DFT results

TM gives a slab model of the (001) surface of Al4NiSc2Si2 (roughly 9 angstroms thick, using the ordered phase's crystallographic axes, outermost scandium atoms replaced by lutetium) (remark: doubtful: the cell isn't fully relaxed) a theoretical band gap of 0.0 eV.

DFT (LDA) predicts that TiNbSe (P4/nmm) has a DOS within ~0.2 eV of EF of 0.613 states/eV per atom.

HSE03 gives NbTiHfSi6 (Cm) a DOS within ~0.4 eV of EF of 0.458 states/eV per atom.

DFT-HSE06 predicts that Zr2S3(010) (C2/m) (10.7 Å thick film) (remark: doubtful: it includes the strain energy of another functional's geometry) has a specific surface energy of 0.7 J/m².

DFT-PBEsol predicts that Mo6NbTa5(001) (Immm) (6.8 Å thick film) has a specific surface energy of 3.1 J/m².

HSE06+D3 gives PtTiSe4 (C2/m) a volume of 22 Å^3/atom.

BEEF-vdW predicts that the point defect Mg(In) in InNi2U2 (P4/mbm) (substituted fraction x = 1/6) (remark: doubtful: the average over energy may be far from the value at the Fermi level itself, and can even change the other way) has a spin polarization P close to the Fermi level of 59.83 %.

DFT-r2SCAN gives Zn substituting for Al in In3AlAsSb3 (P3m1) (1 in 4) a DOS within ~0.4 eV of EF of 0.153 states/eV per atom.

v2-sregTM gives AlAgYLa(110) (P4mm) (5.0 Å thick film) a theoretical band gap of 0.0 eV.

MS-B86bl predicts that Nb2TaSi2 (P4/mbm) (remark: doubtful: it includes the strain energy of another functional's geometry) has an E_form of -0.6 eV/atom.

DFT (LDA) predicts that HgCd2SeTe2(010) (Cm) (9.0 Å thick film) (remark: doubtful: it includes the strain energy of another functional's geometry) has a specific surface energy of 0.3 J/m².

OFR2 gives Cu3Pd8(100) (C2/m) (8.3 Å thick film) (remark: doubtful: it includes the strain energy of another functional's geometry) a specific surface energy of 1.9 J/m².

DFT-PBEsol predicts that the point defect F(i) (q = 0) in CsGeO6I (P312) (27-site supercell, all Δμ = 0 relative to the elemental phases) has an E_f of 0.4 eV.

DFT-r2SCAN predicts that the point defect B(C) in antiperovskite ZnNi3C (substituted fraction x = 1/8) has a lattice parameter along the a axis of 3.737 angstrom, a mean dopant-site bond length (CN = 6) of 1.896 angstrom and a relative change in volume per atom of 0.430 %.

rev-vdW-DF2 gives the point defect Mn(In) (next to 1 In and 3 S) in Ga2In2SSe3 (P3m1) (substituted fraction x = 1/8) a total spin moment per cell of 3.993 μB and a largest local spin magnetic moment μ_spin of 3.798 μB.

HISS gives Ni8Ir2Fe(100) (C2/m) (12.3 Å thick film) (remark: doubtful: it includes the strain energy of another functional's geometry) a specific surface energy of 2.0 J/m².

r²SCAN+SOC predicts that the point defect v(C) (q = 0) (next to 6 V) in VNbCSn (P-3m1) (32-site supercell, all Δμ = 0 relative to the elemental phases) (remark: doubtful) has an E_f of 2.2 eV.

DFT-r2SCAN gives Mg2CdHgTe2Se2 (P1) a bulk elastic modulus of 44 GPa.

DFT-PBEsol predicts that Ag substituting for Ti in TiNb2C2 (C2/c) (1 in 6) has a substitution energy of 4.3 eV.

DFT-HSE06 gives the point defect Si(Sn) in SnCu2Te3 (Cm) (substituted fraction x = 1/5) (remark: doubtful: the average over energy may be far from the value at the Fermi level itself, and can even change the other way) a DOS within ~0.4 eV of EF of 0.049 states/eV per atom.

DFT-HSE06 predicts that PtRuW2(100) (I4/mmm) (5.8 Å thick film) (remark: doubtful: it includes the strain energy of another functional's geometry) has a specific surface energy of 3.7 J/m².

MACE-MPA-0 (machine-learned potential) gives the point defect P(S) (2-fold site) in PdGeS2Se (C2/m) (substituted fraction x = 1/12) (remark: doubtful: it includes the strain energy of another functional's geometry) a substitution energy of 1.4 eV.

HSEsol predicts that Pb5S2SeTe2 (Imm2) has a theoretical Eg^dir of 0.679 eV.

PET-OMat-S (machine-learned potential) gives AlNiHf4 (P4/mcc) a volume of 19 Å^3/atom.